{"compound": "Ru6ZnSi", "space_group": "P4/mmm, No. 123", "method": "r²SCAN", "V/N [Å³ per atom]": 13.3}
{"compound": "V3Mo2Ru", "space_group": "P4/mmm, No. 123", "method": "PET-OMAD-S (machine-learned potential)", "V/N [Å³ per atom]": 13.7}